compound, method, thermal trap depth (1st electron) [eV], structural relaxation energy associated with the first electron [eV], binding energy [eV]
fourfold vacancy beside La in polar HfO2 at Δμ(O) = −2 eV, "r²SCAN (Freysoldt)", 1.88, 1.09, 1.36